When a surface O atom (bonded to H and 2 Hf; 0.1 Å below the adsorbate-free surface's top heavy atom) beside reacted hexafluoroacetylacetone (enol) (split into C5HF6O2 (on Hf) and H (on O)) on fluorinated monoclinic HfO2(001), with 7.6 bridging F per nm² (coverage 0.95 per nm²) is calculated with PBEsol ΔSCF on r²SCAN+rVV10 geometries (remark: its lab check passed, but had no case like this; one of several forms of this termination; the surface is metastable, as it has a lower form; other products may be lower), the O 1s core-level binding energy (CLBE, from the surface's pre-adsorption vacuum level, aligned to one measured peak) is 538.32 eV and the O 1s core-level shift with respect to the substrate line is 1.80 eV.